Calculated properties

According to DFT-r2SCAN, Li2(B2H7)(BH4) [Cmmm] has a calculated smallest valence-to-conduction band separation at the same k-point of 5.77 eV.
According to r²SCAN+rVV10, AlSnO2 [P-3] has a calculated smallest valence-to-conduction band separation at the same k-point of 0.23 eV.
According to r²SCAN+U+rVV10, Sn2CoO6 [P1] has a calculated smallest valence-to-conduction band separation at the same k-point of 0.30 eV.
At the DFT-HSE06 level, BaGeTeO6 [P312] shows a calculated smallest valence-to-conduction band separation at the same k-point of 5.19 eV.
According to DFT-r2SCAN, Dy2PdGeO6 [P-4m2] (remark: 4f levels left out) has a calculated smallest valence-to-conduction band separation at the same k-point of 1.86 eV.
According to r²SCAN+rVV10, AlScNiS4 [P4122] has a calculated smallest valence-to-conduction band separation at the same k-point of 1.53 eV.
According to DFT-r2SCAN, GeMoO4 [Amm2] has a calculated smallest valence-to-conduction band separation at the same k-point of 0.55 eV.
According to DFT-HSE06, InLa2TlO6 [P21/c] has a calculated smallest valence-to-conduction band separation at the same k-point of 2.94 eV and a D_calc of 7.93 g/cm^3.